Computed values

Compound  Space group  Case  Theory  Remark  Result
V2Mo3Cr4  P-3m1  -  PBEsol  -  lowest optical phonon at the zone centre (negative if imaginary) 154.1 cm⁻¹
CrNi6Sb  P4/mmm  Mn substituting for Ni (next to 2 Cr, 8 Ni and 2 Sb), 1 in 24  r²SCAN  -  density of states within about 0.4 eV of the Fermi level 0.869 states/eV per atom; spin polarisation near the Fermi level 17.15 %; net spin moment of the cell 24.12 μB; largest spin moment on one atom 3.646 μB
tetragonal Al₂CuMo₅  P4̄m2, no. 115  neutral antisite Mo on the Cu sublattice (Mo_{Cu}), vs. pure elements, 32 atoms/cell  N12  doubtful: it includes the strain energy of another functional's geometry  formation energy -1.86 eV
tetragonal AgRh₂Zr₂  P4/mbm, no. 127  -  SevenNet-l3i5 (machine-learned potential)  -  elastic constant C44 33.93 GPa; Poisson's ratio (Hill average) 0.391; longitudinal speed of sound in a polycrystal 4.481 km/s; transverse speed of sound in a polycrystal 1.899 km/s; elastic Debye temperature 241.2 K
orthorhombic AgAl₄CuPt₂  Pmm2, no. 25  Cd substituting for Al (Cd_{Al}) (site 4 of 4), 1 in every 16 substituted  r²SCAN  -  lattice constant a 3.875 Å; lattice constant b 3.878 Å; lattice constant c 7.956 Å; mean distance from the doped site to its 12 nearest neighbours 2.805 Å; change in volume per atom 1.211 %
Hf4C3S  R-3m  neutral Hf vacancy (3-fold site), 32-atom cell, from the pure elements  r²SCAN  -  formation energy 2.90 eV
monoclinic Hf₃Se₆Te₂Zr  Cm, no. 8  -  HSE06+D3  -  volume 27.1 Å³ per atom
orthorhombic AlN₄Sc₂Y  Cmmm, no. 65  Si substituting for N (Si_{N}) (next to 1 Al, 4 Sc and 1 Y), 1 in every 16 substituted  LDA  -  calculated gap between filled and empty levels 0.000 eV
tetragonal HgMg₂Se₅Zn₂  I4̄m2, no. 119  (100) facet, 6.2-Å-thick slab  HSE06  -  electron affinity 3.66 eV
MgTi2C  R-3m  neutral Mg-on-Ti antisite, 28-atom cell  PBEsol  -  density of states within about 0.4 eV of the Fermi level 0.576 states/eV per atom
M-yttrium tantalate  -  Pd substituting for Ta (Pd_{Ta}), 1 in every 4 substituted  r²SCAN  -  lattice constant a 6.897 Å; lattice constant b 10.91 Å; lattice constant c 5.040 Å; mean distance from the doped site to its 4 nearest neighbours 1.943 Å; change in volume per atom -0.515 %
TiV2Mn  Immm  -  BEEF-vdW  doubtful: it includes the strain energy of another functional's geometry  formation energy -0.15 eV per atom
trigonal Cl₆CrRbV  P312, no. 149  (112̄0) facet, 9.3-Å-thick slab  HSE12s  -  net magnetic moment 0.67 μB per atom
monoclinic La₂Rh₂Zn  C2/c, no. 15  -  PBEsol  -  density of states within about 0.2 eV of the Fermi level 0.578 states/eV per atom; shear modulus (Hill average) 26.42 GPa; Young's modulus (Hill average) 72.33 GPa; Poisson's ratio (Hill average) 0.369; longitudinal speed of sound in a polycrystal 3.843 km/s; transverse speed of sound in a polycrystal 1.753 km/s
monoclinic CaI₆Sr₂  C2/m, no. 12  -  rVV10  -  hole mass (harmonic mean over directions) 0.648 m_e
rhombohedral PbSnTe₂  R3̄m, no. 166  (112̄0) facet, 4.5-Å-thick slab  HSE06  doubtful: it includes the strain energy of another functional's geometry  surface energy 0.16 J/m²
Ta₄W  -  (100) slab, approximately 7 Å thick, {210} in cubic notation, with molybdenum replacing the outermost tantalum  rMS-RPBEl  -  work function 3.93 eV
monoclinic Al₂Ga₆N₅P₃  Pm, no. 6  C substituting for P (C_{P}) (site 1 of 3), 1 in every 6 substituted  B3LYP  doubtful: the cell isn't fully relaxed  calculated widest gap near the Fermi level 0.394 eV; calculated gap between filled and empty levels 0.000 eV; net spin moment of the cell 0.250 μB; largest spin moment on one atom 0.106 μB
orthorhombic AgMg₂Sr  Cmcm, no. 63  (001) facet, 4.2-Å-thick slab  HSE06  doubtful: it includes the strain energy of another functional's geometry  surface energy 0.71 J/m²
beta-GaS  P63/mmc  Bi substituting for S, 1 in 16  r2SCAN+rVV10+SOC  doubtful: it includes the strain energy of another functional's geometry  substitution energy 3.00 eV
orthorhombic Hf₂MoSi₂Ta  Pmc2₁, no. 26  (010) facet, 16.5-Å-thick slab  r2SCAN+D3(BJ)-ATM+SOC  -  calculated band gap 0.00 eV
tetragonal Nb₂Ni  I4/mcm, no. 140  -  HISS  -  density of states within about 0.2 eV of the Fermi level 0.819 states/eV per atom
monoclinic AlCu₂Pt  C2/m, no. 12  neutral antisite Cu on the Al sublattice (Cu_{Al}), vs. pure elements, 36 atoms/cell  LDA  doubtful: it includes the strain energy of another functional's geometry  formation energy 1.22 eV
NaCoF3  Pnma  (001) surface, 10.7 Å film  HISS  not the ground state  largest spin moment on one atom 2.758 μB